Simulation summary

formula	symmetry	system	functional	remark	result
monoclinic GaCdZnAgTe4	Pm, No. 6	-	PET-MAD-S 1.6 (machine-learned potential)	-	isotropic aggregate V_S 1.590 km/s; Debye temperature from elastic constants 168.4 K
monoclinic lead tin sulfide Pb3SnS4	Pm, No. 6	Bi_Sn center, 1 in every 4 substituted	SCAN+rVV10	doubtful: it includes the strain energy of another functional's geometry	substitutional energy 0.88 eV
rhombohedral intermetallic Co2AgAl4	R-3m, No. 166	-	GGA-PBEsol	-	density of electronic states g(E) within roughly 0.4 eV on either side of the Fermi level 0.591 states/eV per atom; spin polarisation near the Fermi level -19.06 %; maximum local spin moment 0.572 μ_B
hexagonal molybdenum monoarsenide (MoAs)	P-6m2, No. 187	(11-20) surface plane, film thickness 6.6 Å	PET-MAD-S 1.6 (machine-learned potential)	-	specific surface energy 1.85 J m⁻²